bare Ru(0001), C atom (in C2H5Ga; bonded to 3 H and C) of reacted GaEt3 (split into C2H5Ga (on Ru) and 2 × C2H5 (on Ru)), coverage 0.99 per nm² by RPBE ΔSCF on r²SCAN+rVV10 geometries (remark: not checked against measurements; other products may be lower; the hole is probably overscreened in this small cell; a charge-transfer final state, so the main line may lie higher) => shift in carbon 1s binding energy from that of C bonded to 3 H and C in triethylgallium (TEG) vapor, once the pre-adsorption surface work function is added -0.61 eV
Si dangling bond back-bonded to two N and one O near the Si2N2O/Si(001) interface, 3.4 Å into the amorphous Si2N2O from interface 2, total charge 0, reaction: Si-H + H2O → Si-OH + H2 by HISS (remark: one path at one site in one model; not checked against measurements) => E_rel of the initial state (ref. charge-neutral passivated site alone and free H2O) 0.46 eV, transition-state energy ETS referenced to the isolated neutral passivated dangling bond and H2O(g) 2.52 eV, energy of the final state with respect to the neutral passivated site alone and a free H2O molecule -0.04 eV
bare Ir(111) slab, F atom (bonded to C; one of 2 alike) of intact adsorbed CF2, coverage 0.98 per nm² by RPBE ΔSCF on r²SCAN+rVV10 geometries (remark: not checked against measurements) => F 1s BE shift (after adding the work function of the surface without adsorbates, reference: F attached to C in CF2 vapor) -4.65 eV
amorphous multicomponent oxide with In, Ga and Zn cations in a mole ratio of 2:1:1, In atom (bonded to 6 O; 2.71 Å from the defect) at interstitial H (charge +1; as a hydroxyl; nearest metals Zn at 2.3 Å, In at 2.6 Å, In at 2.7 Å, In at 2.9 Å and In at 2.9 Å) by DFT-r2SCAN (remark: not checked against measurements; a learned potential made the glass; without the cell's charged background, about 0.2 eV higher per unit of positive charge; with the core hole its sign may differ) => In 1s binding energy shift in the initial-state approximation, relative to the In mean in the pristine film 0.23 eV, ΔEB(In 1s, initial state) with respect to the same site in the defect-free cell 0.09 eV
hafnium zirconate (Pc, no. 7), complex of C replacing O and a H interstitial, polar orthorhombic phase, Hf and Zr in alternate (001) planes, charge 0, spin 1/2, on the O site with 2 Hf and 1 Zr at a mean 2.11 Å, about C1 symmetry, nucleus: Zr with 6 O at 2.05 to 2.29 Å and 1 C at 2.30 Å, 2.3 Å from the atom with the most spin by PBEsol on HSE06 geometries (remark: this charge is never the stable one; the isotropic part is numerically unsure by about 3 MHz; the isotropic part lacks core polarization) => isotropic hyperfine parameter a for zirconium-91 -49.0 MHz
TiN (Fm-3m), (335) surface, unreconstructed, vicinal to N-ended (111), second lowest-energy edge termination in PBEsol at midway chemical potentials, whose least coordinated atom is Ti with 3 neighbours, with 1.3 fewer N atoms per period than the crystal and its terraces would have by RPBE on rescaled PBEsol geometries (remark: not checked against measurements; a single point with large forces left, so relaxing it would change the energy) => surface energy σ (chemical potentials midway between the pure elements' limits) 2.51 J/m2
amorphous InGaZnO4 of low density (5.24 g/cm³), O atom (bonded to 2 Ga and 2 Zn; 3.34 Å from the defect) at an O vacancy (charge +2; the missing O was bonded to 2 Ga and 1 Zn; nearest metals Ga at 1.8 Å, Ga at 2.0 Å, Zn at 2.3 Å, Zn at 3.0 Å and Zn at 3.7 Å) by DFT-r2SCAN (remark: not checked against measurements; a learned potential made the glass; includes a lasting rearrangement of the glass; without the cell's charged background, about 0.2 eV higher per unit of positive charge; with the core hole its sign may differ) => O 1s binding energy shift in the initial-state approximation, relative to the O mean in the pristine film 0.12 eV, ΔEB(O 1s, initial state) with respect to the same site in the defect-free cell -0.62 eV
amorphous multicomponent oxide with In, Ga and Zn cations in a mole ratio of 10:1:1, O atom (bonded to 4 In; 3.97 Å from the defect) at interstitial H (charge -1; as a hydroxyl; nearest metals In at 2.6 Å, In at 2.6 Å, In at 2.8 Å, In at 2.9 Å and In at 3.0 Å) by DFT-r2SCAN (remark: such values missed their lab check; a learned potential made the glass; it may ionize in a larger cell; metals trap two of the electrons, and in HSE06 such forms are almost never as stable as charge +1; includes a lasting rearrangement of the glass) => ¹⁷O quadrupolar coupling constant C_Q 2.12 MHz, quadrupolar asymmetry 0.80
gaseous MoCl4(OEt), name: tetrachloro(ethoxo)molybdenum by ωB97X-D3(BJ) => ZPE correction 2.090 eV
rupture of the Si–H bond in Si(OH)3-H on reaction with F⁻ in aqueous medium, 3 further explicit waters, etchant at 1 mol/L, associative path by DLPNO-CCSD(T)/CBS//B3LYP-D4 plus ωB97M-V/SMD solvation (remark: this method missed its lab check; the change with temperature is unreliable) => common logarithm of the transition-state theory (TST) rate per bond per second in 1 molar etchant at 80 °C -0.8
non-crystalline HfO2, reaction Hf-O + H2 → Hf-H + H-O of one molecule with one Hf-O bond, at one 1.91 Å bond picked for a low product, with the attacked Hf bonded to 6 O, and the leaving O to 2 Hf at an angle of 140° to the bond by r²SCAN+rVV10 (remark: a learned potential made the glass; other bonds change too; the attacked bond doesn't fully break) => zero-point correction to ETS, with the free gas and the empty glass as reference 0.14 eV
amorphous oxide of In and Zn in the atomic ratio 1:2, O atom (bonded to 2 In and 2 Zn; 3.41 Å from the defect) at an O vacancy holding two H (charge +2; as one H on metal and a hydroxyl; the missing O was bonded to 2 In and 2 Zn; nearest metals Zn at 1.9 Å, In at 2.0 Å, In at 2.3 Å, Zn at 3.0 Å and Zn at 3.5 Å) by LAK on r²SCAN geometries (remark: such values missed their lab check; a learned potential made the glass; the sign means little, as η is near 1) => ¹⁷O quadrupolar coupling constant C_Q -1.16 MHz
tantalum monoarsenide (I4_1md, no. 109), self-supporting film (orientation (112), thickness 1.12 nm), 10 atomic layers, unlike faces with the top one Ta-terminated by PBEsol on rescaled r²SCAN geometries (remark: not checked against measurements) => per-atom excess energy E_exc vs. bulk (0 K) 0.409 eV per atom, surface excess energy based on nominal area at 0 K 2.14 J/m2
second transition state (TS2) on the pathway in which OH⁻ attacks Si(OH)3-N(CH3)2 (a cluster representing SiCN) in water and breaks its Si–N bond, 3 further explicit waters, etchant at 1 mol/L, associative path; at this point: Si-N breaks by ωB97M-V/SMD//B3LYP-D4 => WBI(Si–N_leaving) 0.19, IAO atomic charge at the Si centre 1.84 e, intrinsic atomic orbital (IAO) charge of the departing nitrogen -0.48 e
Pca2_1 ZrO2 (011) slab in vacuum (8 cation layers), polar axis c, at +1.5% biaxial strain, bare, faces named by its polarization as cut by r²SCAN+rVV10 (remark: not checked against measurements; the film left that phase as it relaxed, and what it became depends on the search) => layer-resolved ECoN, cation layer 1 from the positive (P+) polar surface 5.5, layer-resolved ECoN, cation layer 2 from the positive (P+) polar surface 6.4, layer-resolved ECoN, cation layer 3 from the positive (P+) polar surface 6.1, layer-resolved ECoN, cation layer 4 from the positive (P+) polar surface 6.2, layer-resolved ECoN, cation layer 5 from the positive (P+) polar surface 6.2, layer-resolved ECoN, cation layer 6 from the positive (P+) polar surface 6.1
single gas-phase pair of neutral Ga and Pd atoms, lowest electronic state found, classical scattering by the repulsive part of the potential, by centre-of-mass energy by scalar-relativistic Hartree-Fock (remark: not checked against measurements) => momentum-transport cross section for collisions at 100 eV 4.37 Å², momentum-transport cross section for collisions at 300 eV 2.77 Å², momentum-transport cross section for collisions at 1000 eV 1.49 Å², momentum-transport cross section for collisions at 3000 eV 0.805 Å²
Al0.25Ga0.75As coherently grown on (001)-oriented GaAs, mean line of the regular Al atoms inside the Al0.25Ga0.75As in a stack by PBEsol on HSE06 geometries (remark: one small model of the interface; the alloy is an ordered stand-in; the frozen core made Al's shifts 12% off in test molecules) => standard deviation of the site-resolved initial-state Al 2p XPS shifts 0.00 eV
shorted MFM stack of RhAl(110)/o-Hf0.5Zr0.5O2(001) (Pca21)/RhAl(110), 8 cation planes thick, ordered alloy, CsCl-type RhAl strained to fit the film, abrupt single-domain model, polarization counted from cubic fluorite, polarized from bottom to top, with one O vacancy in the outermost layer at the top interface, one per 79 Å², neutral cell, planes counted from the interface that the polarization points away from by r²SCAN+rVV10 (remark: not checked against measurements) => mean QTAIM charge of the cations in cation plane 1 2.52 e, mean QTAIM charge of the cations in cation plane 2 2.67 e, mean QTAIM charge of the cations in cation plane 3 2.67 e, mean QTAIM charge of the cations in cation plane 4 2.67 e, mean QTAIM charge of the cations in cation plane 5 2.67 e, mean QTAIM charge of the cations in cation plane 6 2.67 e
NH3(ads) on CH2CHCH2-precovered Rh(111) with a CH2CHCH2 areal density of 3.0 × 10^14 cm⁻², 1.01 nm² cell by RPBE//rev-vdW-DF2 (remark: the same calculation in rev-vdW-DF2 missed its lab check on clean surfaces) => adsorption energy, with more negative values meaning stronger binding -0.04 eV, E_ads − E_ads(clean surface), positive if weaker 0.55 eV
non-crystalline SiO2 with 4.1 surface OH groups per square nanometer, reaction [C2H3O2]* + Mo(NMe2)4 → NMe2* + [C2H3O2]Mo(NMe2)3 (Mo(NMe2)4 = tetrakis(dimethylamido)molybdenum) at a full inhibitor layer of acetic acid (bound by AcOH + OH* → C2H3O2* + H2O; 3.4 per nm²), 1.45 nm² cell by rev-vdW-DF2//r²SCAN+rVV10 (remark: not checked against measurements; one patch of a glass that a learned potential made; the slab has a lower form) => reaction energy before product desorption, relative to the separated reactants -0.79 eV, ΔE, separated reactants → separated products 0.03 eV
rhodium lead sulfide Rh3Pb2S2 (R-3m, no. 166), r2SCAN structure by LAK => resistivity–mean free path product for transport along a, constant-λ approximation 21.9 ×10⁻¹⁶ Ω m², c-axis ρ₀λ figure of merit in the constant-mean-free-path approximation 29.3 ×10⁻¹⁶ Ω m², ρλ product (constant mean free path, from the direction-averaged conductivity) 23.9 ×10⁻¹⁶ Ω m²
H3PO4-induced splitting of Al(OH)2(H2O)-OAl(OH)2(H2O) (Al2O3 model cluster) at its Al–O bond under aqueous conditions, 3 further explicit waters, etchant at 1 mol/L, an alternative to the lowest path found, a path on which the metal first binds the new group by ωB97M-V/SMD//B3LYP-D4 (remark: this method missed its lab check; the metal has fewer neighbors than in many solids, so may react far more easily than its film; the metal may hold too few waters; ωB97M-V's barriers on metals are below measured ones; forms with a further bridge, which can be much lower, were left out) => overall free-energy barrier ΔG‡ (25 °C, largest climb from the reactants or any earlier minimum) 51.7 kJ mol⁻¹
SiBr2N(CH3)2* → N(CH3)2* + SiBr2* on the Si-terminated ZrSi2(021) surface (c < a < b) by harmonic transition-state theory on r²SCAN+rVV10//rev-vdW-DF2 (remark: the same calculation in rev-vdW-DF2 missed its lab check on barriers) => log10 kf(200 °C) in s⁻¹ 5.4, log10 kf(300 °C) in s⁻¹ 6.6, log10 kf(400 °C) in s⁻¹ 7.4, log10 of the site-normalized backward rate constant in s⁻¹ at unit coverages, 300 °C 1.7
CH3C(CH)CH* → CH3CCH* + CH* on Si-terminated Mo3Si(110) by rev-vdW-DF2 (remark: this method missed its lab check) => forward activation barrier from the adsorbed reactant 1.07 eV
wz-AlN with Hf and compensating vacancies on 6.25% and 2.08% of the cation lattice sites, respectively, (0001) film at -2% biaxial strain, one quasi-random Al44Hf3N48 cell, single domain by r²SCAN+rVV10 => clamped-ion contribution to the piezoelectric constant e33 -0.55 C/m2, ion-relaxation contribution to e33 1.84 C/m2, clamped-ion component C33 of the elastic tensor 494 GPa
dissociative electron ionisation of an isolated TaO(NH2)3 molecule into Ta(NH2)3⁺, atomic oxygen and 2 outgoing electrons by PBE0-D3(BJ)//ωB97X-D3(BJ) (remark: not checked against measurements) => reaction threshold energy from thermochemistry at 0 K 13.77 eV
second transition state (TS2) on the pathway in which H2PO4⁻ attacks Si(OSiH3)2(OH)-OSiH3 (a cluster representing SiO2) in water and breaks its Si–O bond, 3 further explicit waters, etchant at 1 mol/L, associative path; at this point: Si-O breaks and H transfer by ωB97M-V/SMD//B3LYP-D4 => WBI(Si–O_leaving) 0.41, IAO atomic charge at the Si centre 1.86 e, intrinsic atomic orbital (IAO) charge of the departing oxygen -0.91 e
GB diffusion of Co in bcc Nb (along the Σ5(210)[001] STGB) by DFT-PBEsol (remark: the same calculation in r2SCAN missed its lab check) => segregation energy relative to the most stable site in bulk Nb (negative = favourable) -0.72 eV
gaseous Fe(CO)4(NCMe), name: (acetonitrile)tetracarbonyliron by binary-encounter-Bethe (BEB) theory on Hartree-Fock orbitals with an ωB97M-V threshold (remark: not checked against measurements; its ionization threshold is unsure; Hartree-Fock's electronic state may differ from DFT's) => total ionization cross section at an incident electron energy of 50 eV 16.6 Å², total ionization cross section at an incident electron energy of 70 eV 18.8 Å², total ionization cross section at an incident electron energy of 100 eV 19.5 Å², total ionization cross section at an incident electron energy of 200 eV 17.0 Å², total ionization cross section at an incident electron energy of 500 eV 10.8 Å², total ionization cross section at an incident electron energy of 1000 eV 6.81 Å²
adsorbate-free Cu(111) surface, ordered monolayer of the phosphonic acid C18H39O3P (R-PO(OH)2 → RPO3H* + ½ H2, R = octadecyl) by r²SCAN+rVV10 on rev-vdW-DF2 geometries (remark: not checked against measurements; a small difference, which magnifies errors) => energy change per molecule added on taking the packing density from 3.64 to 4.55 per nm² (negative if energy is released) -2.8 eV, energy change per molecule added on taking the packing density from 4.55 to 5.21 per nm² (negative if energy is released) -3.7 eV
one adsorbed Bi atom on an W(110) substrate, unreacted with the surface by RPBE (remark: the same calculation in r2SCAN+rVV10 missed its lab check) => adsorption energy relative to the isolated gas-phase atom (positive = exothermic) 3.77 eV
Si DB with three O nearest neighbours near the interface of SiO2/4H-SiC, polar faces, 4.6 Å into the amorphous SiO2 from interface 1, the Si face, (0001), of 4H-SiC against SiO2, total charge 0, reaction: Si-H + HCl → Si-Cl + H2 by DFT-r2SCAN (remark: one path at one site in one model; not checked against measurements) => E_rel of the initial state (ref. charge-neutral passivated site alone and free HCl) 0.23 eV, transition-state energy ETS referenced to the isolated neutral passivated dangling bond and HCl(g) 1.76 eV, reaction energy from isolated reactants to isolated products -0.60 eV